With DFT (r2SCAN), we obtain for a Zn atom (bonded to 4 O; to 5 O without the defect; 3.45 Å from the defect) at interstitial H (charge -1; as H on metal; nearest metals Zn at 1.7 Å, Zn at 1.7 Å, Ga at 3.3 Å, Zn at 3.5 Å and In at 3.7 Å) in low-density non-crystalline InGaZnO4 (mass density 5.53 g/cm³) (remark: such values missed their lab check; a learned potential made the glass; usually not the lowest form at this charge) a ⁶⁷Zn quadrupolar coupling constant C_Q of -23.7 MHz and a ηQ of 0.60.
With r²SCAN+rVV10, we obtain for Ga(NMe2)3 adsorbed on bare wurtzite ZnO(10-10) (molecular adsorption, coverage 0.75 nm⁻²) a net Bader charge of the adsorbate of 0.16 e and a vacuum energy level shift on adsorption of -0.88 eV.
With r²SCAN ΔSCF on r²SCAN+rVV10 geometries, we obtain for a C atom (in CF2; bonded to 2 F, and to 2 Si of the surface) of reacted CF2 (inserted into a surface Si-Si bond) on chlorine-passivated Si(100)-2×1 surface with a single Cl on every dimer atom (0.85 nm⁻² coverage) (remark: other products may be lower) a BE(C 1s) relative to E_vac of the surface prior to adsorption (single-line experimental calibration) of 292.90 eV.
With RPBE on r²SCAN+rVV10 geometries, we obtain for a Pca2_1 ZrO2(111) ferroelectric capacitor with Si-terminated CoSi2(111) electrodes under short-circuit boundary conditions (tFE = 6 cation layers, CoSi2 (fluorite type) strained to match the FE, single domain, abrupt electrode/FE interfaces, P = 0 for cubic fluorite) (remark: the same calculation in HSE06 missed its lab check) an electron barrier Φe at the interface with negative bound polarization charge of 1.18 eV, an n-type SBH (polarization into the interface) of 1.28 eV, a Φp (P pointing away from the interface) of 2.77 eV and an EF − EV at the interface that the polarisation points towards of 2.68 eV.
Calculations on the gas-phase dissociation 4-MeOC6H4NH2⁺ → C6H6NO (SMILES Nc1ccc([O])cc1) + CH3⁺ (parent molecule: 4-methoxyaniline) with ωB97M-V//ωB97X-D3(BJ) (remark: not checked against measurements) yield a ΔE_diss(0 K) of 5.20 eV.
Calculations on a single Ca interstitial in amorphous sp² BN (electron chemical potential at midgap) with HSE06 on r²SCAN geometries (remark: not checked against measurements; the glass is a bond-switching model; no lower charge was tried; the guest binds to a flaw of the glass in some cells; this method may prefer other sites) yield an energetically favored charge state of 0.00 e.
Calculations on a C atom (bonded to H and 2 C, and to Rh of the surface) of intact adsorbed acetylacetone (enol) on bare Rh(111) surface (1.01 nm⁻² coverage) with r²SCAN on r²SCAN+rVV10 geometries yield a C Bader charge (ground state) of -0.10 e, a Bader atomic charge q(C) in the core-hole final state, hole charge counted of -1.15 e and a ΔN_Bader of the adsorbate (core-hole state minus ground state, overestimates charge transfer) of 0.83.
Calculations on gaseous BCl2(OEt)⁺ (doublet, cation of: dichloro(ethoxy)borane) with ωB97X-D3(BJ) yield a ZPE correction of 2.013 eV.
With r²SCAN on r²SCAN+rVV10 geometries, we obtain for a surface O atom (bonded to H and Si, and to Hf of the adsorbate; level with the adsorbate-free surface's top heavy atom) beside the adsorbed product of the step Hf-O-H* + InMe3 → Hf-O-InMe2* + CH4 (earlier: HfCl4 binds at O-H and loses Cl as HCl, then H2O replaces the grafted group's Cl with OH, releasing HCl (three times)) on hydroxylated α-cristobalite SiO2(101) (single silanols, 4.9 OH/nm²) (0.61 nm⁻² coverage) (remark: the product may have lower forms) an O Bader charge (ground state) of -1.47 e and a Bader atomic charge q(O) in the core-hole final state, hole charge counted of -0.90 e.
Calculations on an isolated neutral Mn–Co atom pair (lowest electronic state found, relative to the separated-atom limit) with scalar-relativistic MP2 (remark: not checked against measurements) yield an interaction energy ΔE_int at 0.6 Å of 563.7 eV, an interaction energy ΔE_int at 0.7 Å of 304.8 eV, an interaction energy ΔE_int at 0.8 Å of 173.3 eV, an interaction energy ΔE_int at 0.9 Å of 99.65 eV, an interaction energy ΔE_int at 1 Å of 55.46 eV and an interaction energy ΔE_int at 2 Å of 0.186 eV.
Calculations on gaseous Bi(OtBu)⁺ (doublet, cation of: (tert-butoxo)bismuth) with ωB97X-D3(BJ) yield a ZPE correction of 3.423 eV.
Calculations on an O atom (neighbours Ga at 1.85 Å (which has 4 O), Ga at 1.90 Å (3 O), Ga at 1.93 Å (4 O); 2.2 Å from the defect) at an O vacancy (charge 0; the missing O was bonded to 4 Ga; nearest metals Ga at 1.8 Å, Ga at 2.1 Å, Ga at 2.3 Å, Ga at 2.3 Å and Ga at 3.2 Å) in indium gallium oxide (amorphous, 1 In per 2 Ga) with HSE06 ΔSCF on r²SCAN geometries (remark: not checked against measurements; a learned potential made the glass) yield a XPS chemical shift ΔEb of the O 1s level relative to its mean in the defect-free film of 0.59 eV.